Simulation summary

Within DD-PBE0 on HSE06 geometries, the complex formed by substitutional aluminum on the silicon site and substitutional aluminum on the silicon site (Al(Si)–Al(Si)) in beta-Si3N4 [P6_3/m, hexagonal] (charge -1, spin 1/2, about Cs symmetry, nucleus: Si with 4 N at 1.74 Å, 3.33 Å from the atom with the most spin, mean of 2 alike) (remark: the isotropic part lacks core polarization) is found to have a ²⁹Si isotropic hf coupling (Axx + Ayy + Azz)/3 of 3.01 MHz and an A_dip(²⁹Si) (A∥ = A_iso + 2A_dip) of -0.56 MHz. The complex formed by substitutional germanium on the silicon site and substitutional boron on the silicon site (Ge(Si)–B(Si)) in 4H-SiC (4H polytype, charge 0, spin 1/2, on the hexagonal site of Si and the hexagonal site of Si, about C1 symmetry, nucleus: Si with 4 C at 1.86 to 1.89 Å, 1.86 Å from the atom with the most spin, the higher in isotropic coupling's size of 2 such) was studied in r2SCAN on HSE06 geometries (remark: the isotropic part lacks core polarization), where its ²⁹Si isotropic hf coupling (Axx + Ayy + Azz)/3 equals 25.9 MHz and its A_dip(²⁹Si) (A∥ = A_iso + 2A_dip) equals 0.62 MHz. Within HSE, Ga on Si's site next to interstitial Mn in diamond cubic Si [Fd-3m] (charge +1, spin 5/2, about C3v symmetry, nucleus: Si with 4 Si at 2.34 to 2.36 Å, 4.86 Å from the atom with the most spin, mean of 3 alike) (remark: the isotropic part lacks core polarization) is found to have a ²⁹Si isotropic hf coupling (Axx + Ayy + Azz)/3 of -3.91 MHz and an A_dip(²⁹Si) (A∥ = A_iso + 2A_dip) of -0.75 MHz. Within DD-PBE0 on HSE06 geometries, the complex formed by substitutional germanium on the silicon site and substitutional gallium on the silicon site (Ge(Si)–Ga(Si)) in α-quartz SiO2 [P3_221, trigonal] (charge 0, spin 1/2, about C1 symmetry, nucleus: Si with 4 O at 1.59 to 1.62 Å, 3.52 Å from the atom with the most spin) (remark: HSE06, which gave the structure, may spread the hole too far; the isotropic part lacks core polarization) is found to have a ²⁹Si isotropic hf coupling (Axx + Ayy + Azz)/3 of 0.47 MHz and an A_dip(²⁹Si) (A∥ = A_iso + 2A_dip) of -0.32 MHz.